DFT results

ZnF2(110) with a single ZnF2 unit added, added Zn atom (originally bonded to 5 F) carrying 2 Br (the surface has 2 F fewer), periodic surface cell, 1.65 nm² in area by r2SCAN+rVV10 -> Bader charge of the Zn atom 1.25 e, total ligand charge by Bader partitioning -1.00 e, Δz(Zn), outward positive 0.16 Å, d_min(Zn–surface) 2.08 Å, number of bonds anchoring the zinc atom to the surface that remain 3
δ-ZnCl2(100), top Zn atom (originally bonded to 4 Cl) carrying 1 PEt3, 1.82 nm² cell by r2SCAN+rVV10 -> Bader charge of the Zn atom 1.09 e, total ligand charge by Bader partitioning 0.31 e, Δz(Zn), outward positive 0.66 Å, d_min(Zn–surface) 2.40 Å, number of bonds anchoring the zinc atom to the surface that remain 4